First-principles data

We ran r2SCAN+rVV10 with independent particles and HSE06's gap on orthorhombic GaSbO4 (space group Cmmm) and found that its high-frequency dielectric constant ε_∞ in the independent-particle approximation is 3.76, its Abbe no. is 37.1, its spread of the absorption onset energy E_onset between polarisations is 0.78 eV, its theoretical maximum solar cell efficiency for a film 500 nm thick is 0.2 % and its α(589 nm) is 0.00 per μm.
We ran DFT (PBEsol) on cubic LiSr2RhH6 (space group Fm-3m) and found that its average volume per atom is 11.0 Å3/atom.
When orthorhombic LuMg2Ni (space group Cmcm) is calculated with r2SCAN, from the optical spectrum, the plasma frequency of the Drude term is 4.62 eV.
When rhombohedral CaGe3Te4 (space group R3m) is calculated with r2SCAN+rVV10, the conduction-band density of states effective mass is 0.48 m₀, the smallest principal value of the conduction-band effective mass tensor is 0.15 m₀, the electron effective mass in the heaviest direction is 0.42 m₀, the energy separation to the next conduction band at the CBM is 0.00 eV, the hole DOS mass is 2.82 m₀ and the minimum eigenvalue of the hole effective-mass tensor is 0.44 m₀.